With HSE06@PBE, we obtain for a two-dimensional (2D) nanosheet of CdZnCl4 (strained +3.6% along both in-plane axes) an electron affinity χ of 3.86 eV.

Calculations on Sr2AlNbO6 (strontium aluminum niobate) (space group P4/mmm, No. 123) with r2SCAN meta-GGA yield a volume of 12.0 Å³ per atom.

Calculations on Co3Ni5Ge2Si2 (space group P3m1) (on the lattice of Pt3Ni5Ge2Si2) with DFT (PBE) yield a calculated bandgap energy of 0.00 eV.

With r2SCAN meta-GGA, we obtain for TiTaSi2 (space group P-6m2) a lattice parameter along the a axis of 2.929 Å, a lattice parameter c of 8.277 Å, a calculated density of 7.698 g/cc, a ⟨dNN⟩ of 2.660 Å, a d_min(Ta–first shell) of 2.697 Å and a first-shell Ta bond distance (max.) of 2.929 Å.

With DFT (PBE), we obtain for tetragonal Ruddlesden-Popper Sr3Hf2O7 a lattice parameter along the a axis of 4.130 Å, a lattice parameter c of 21.03 Å, a calculated density of 6.775 g/cc, a ⟨dNN⟩ of 2.200 Å, a d_min(Hf–first shell) of 2.065 Å and a first-shell Hf bond distance (max.) of 2.093 Å.

With r2SCAN meta-GGA, we obtain for Pb3HfTi2O9 (space group P4/mmm, No. 123) a direction-averaged hole mass mh (harmonic mean) of 0.454 m₀.

Calculations on WPCl (space group P-6m2, No. 187) (at a pressure of 0.5 GPa) with PBE+D3(BJ) yield a ΔV/V0 of -0.785 %.

With PET-OMat-S (machine-learned potential), we obtain for Cd7Pb (space group P4/mmm, No. 123) a ΔEf of 0.02 eV atom⁻¹.

With DFT (PBEsol), we obtain for K4AlTaCl12 (space group R-3m) a direction-averaged hole mass mh (harmonic mean) of 2.058 m₀.

With PBE+D3(BJ), we obtain for AlB2N3 (space group P63/mmc, No. 194) (at a pressure of 3 GPa) (remark: doubtful) a direction-averaged hole mass mh (harmonic mean) of 2.522 m₀.

Calculations on La4FeCuO8 (space group Cmmm, No. 65) (ε_biax = -1.6% in the (010) plane) with PET-OMat-S (machine-learned potential) yield a volume of 14.5 Å³ per atom.

With DFT (PBE), we obtain for MgCdHg2S4 (space group Pmm2, No. 25) a calculated bandgap energy of 0.69 eV.

With DFT (PBE), we obtain for MnCrAl2 (space group Fm-3m, No. 225) a magnetization M of 1.10 Bohr magnetons per atom.

Calculations on Na2Cd3S4 (space group P-43m) with DFT (PBEsol) yield a volume of 24.6 Å³ per atom.

Calculations on LiPTeO6 (space group Imma, No. 74) with DFT (PBEsol) yield a lowest optical phonon frequency at Γ (imaginary shown as negative) of 143.1 1/cm, an average high-frequency dielectric constant of 3.710 and a directionally averaged long-wavelength refractive index of 1.926.

With GFN1-xTB (tight binding), we obtain for Ge7Si3 (space group R3m) (-1.5% biaxial strain in the (0001) plane) (remark: doubtful: the gap is so narrow that the bands may be crossed or inverted) a calculated bandgap energy of 0.10 eV.